Computed values

According to ωB97M-V//ωB97X-D3(BJ), the gas-phase dissociation AlH2(SiMe3)⁻ → AlH2⁻ + SiMe3 (remark: not checked against measurements) has a dissociation energy (T = 0 K) of 2.43 eV.